Simulation summary

r2SCAN predicts that vanadium impurity at the CSL Σ3 (112)[1-10] symmetric tilt boundary in face-centred cubic copper (A = 0.63 nm² per solute) (remark: not checked against measurements) has a free-surface segregation energy from a substitutional site in bulk Cu (negative if bound) (solute at its most stable site on either fracture surface) of -0.07 eV.

ωB97M-V//ωB97X-D3(BJ) gives the gas-phase dissociative electron attachment e⁻ + Cu(nacnac)(CNMe) → Cu(CNMe) + nacnac⁻ (CNMe: methyl isocyanide, nacnac: N,N'-dimethyl-2,4-pentanediiminato) (remark: not checked against measurements) a thermochemical threshold energy at 0 K of 2.51 eV.

r2SCAN gives Br trapped at a vacancy of Si in NiSi [Pnma] (Br next to 6 Ni and 2 Si) (remark: rough, from a coarse k-mesh) a relaxation volume of 10.3 Å³.

LAK on r2SCAN+rVV10 geometries gives 2H-MoTe2 (space group P63/mmc) with Br replacing 1.56% of the Te atoms (4.1×10²⁰ cm⁻³) (bulk layered crystal, periodic neutral dopants, undoped r2SCAN+rVV10 lattice, site symmetry 3m, no SOC) (remark: not checked against measurements; another form is close in energy, and other methods may prefer it) a share of the conduction band edge on Br of 1.0 % and a spin splitting of the conduction band edge (minority minus majority) of 0.023 eV.

harmonic transition-state theory on RPBE//rev-vdW-DF2 gives the reaction Mo(CH2CHCH2)Cp(CO)2* → MoCp(CO)2* + CH2CHCH2* on Mo(321) (remark: DFT didn't follow the whole path) a log10 of the backward rate constant in s⁻¹ (300 °C, per site at unit coverages) of -8.0.

rev-vdW-DF2 gives W_Ti in TiSi2(111) (C54 phase, Si-terminated, site depth 4.7 Å) (c > b > a cell setting) (remark: the clean surface is partly reconstructed) a distance from W to the nearest Ti of 3.17 Å.

HISS predicts that a substitutional La impurity at the Hf site adjacent to a substitutional C impurity at the O site in monoclinic hafnium(IV) oxide [P2_1/c] (O site, CN = 3 (Hf), d_avg = 2.08 Å, M = 2 μB (q = +1), 1 μB (q = 0), metastable at q = 0) (remark: it has rearranged away from the named sites; one charge is never the lowest (negative U)) has a mass-weighted displacement ΔQ between the charge states (+1/0) of 3.47 amu^½ Å and a largest displacement of an atom between the charge states (+1/0) of 0.17 Å.

LDA predicts that Hf0.5Zr0.5O2 (polar orthorhombic Pca2₁) doped with Ho on 12.5% of the cation sublattice and charge-balanced by vacancies on 3.12% of O sites (mechanically free, single Hf14Zr14Ho4O62 SQS, monodomain, long axis as 1, polarization as 3, sign of P taken from the fluorite reference) (remark: not checked against measurements; functionals disagree widely) has a piezoelectric constant d33 of -2.0 pm/V and a piezoelectric constant d33,f of a clamped film (along c) of -1.89 pm/V.

BEEF-vdW on rev-vdW-DF2 geometries predicts that an ordered monolayer of the carboxylic acid C19H38O2 (R-COOH → RCOO* + H*, R = octadecyl, H* on a surface anion) on pristine (10-10) face of GaN (coverage 3.04 molecules nm⁻², 1 per surface cell) (remark: this kind of calculation missed its lab check; such changes were mostly too negative) has a change in work function on coating (the step in the vacuum level, with no band bending) of -1.19 eV.

r2SCAN on HSE06 geometries gives a substitutional Os impurity at the Al site in α-aluminum(III) oxide (charge 0, spin 1/2, about C3 symmetry, nucleus: Al with 6 O at 1.84 to 2.03 Å, 2.69 Å from the atom with the most spin) (remark: the isotropic part lacks core polarization) an isotropic ²⁷Al hyperfine coupling a of -1.56 MHz and an axial ²⁷Al hyperfine coupling b (A∥ = a + 2b) of 0.70 MHz.

rev-vdW-DF2 predicts that the reaction Al(CH3CH(CH2)CH3)2(iPr-amd)* → Al(CH3CH(CH2)CH3)2* + iPr-amd* on Al-terminated Ni2Al3(10-11) (iPr-amd: N,N'-diisopropylacetamidinate) (remark: this method missed its lab check; the barrier may be far too high, as the path may not begin at the reactant's lowest pose) has an activation barrier from the adsorbed reactant of 0.59 eV and an energy of the transition state relative to the gas-phase reactant of -1.04 eV.

LC-ωPBE-D3(BJ)/SMD//B3LYP-D4 gives aqueous Si-Sn oxidation by CH3CO3H (SiGeSn cluster model: SiH3-SnH3) (stepwise oxidation mechanism, 3 additional explicit waters, etchant concentration 1 mol/L) (remark: this method missed its lab check; the change with temperature is unreliable) a log10 of the Eyring rate per bond in s⁻¹ (80 °C, 1 mol/L of etchant) of -5.5.

r2SCAN gives V_Si-mediated S_Si diffusion in 4H-carborundum (path: the lowest for long-range travel within one plane, charge +1) (remark: a rival form or path lies close; the supercell may bias an open shell's anisotropy; it may have changed its form; not checked against measurements) a migration barrier at -2% biaxial strain in the (001) plane of 6.127 eV.

r2SCAN gives Cd diffusion via vacancies in hexagonal V2AlC (vanadium aluminium carbide) [P6_3/mmc] (occupying the Al lattice site, associated with a missing Al atom) (remark: this method missed its lab check; diffusion in real samples may be far faster) an activation energy of diffusion with equilibrium vacancies (against bulk Al) of 3.79 eV.

RPBE predicts that V_O near an interface of the La-doped HfO2/SiO2/Si(001) stack (4.8 Å into the amorphous HfO2 from interface 2, the first interface of SiO2 with HfO2, total charge 0, reaction: the O vacancy + H2 → 2 H on its cations) (remark: one path at one site in one model; not checked against measurements) has a reverse barrier of 2.14 eV.

HSE06 predicts that a substitutional Nb impurity at the Zr site adjacent to a substitutional Ge impurity at the Zr site in monoclinic zirconium(IV) oxide [P2_1/c] (charge -2, spin 1/2, about C1 symmetry, nucleus: O with 1 Ge at 1.98 Å, 1 Nb at 2.00 Å and 1 Zr at 2.05 Å, 2.0 Å from the atom with the most spin) has a principal ¹⁷O hyperfine value (smallest in size) of 0.28 MHz, a principal ¹⁷O hyperfine value (middle in size) of 3.82 MHz, a principal ¹⁷O hyperfine value (largest in size) of 4.59 MHz and a core-polarization part of the isotropic ¹⁷O hyperfine coupling of -1.20 MHz.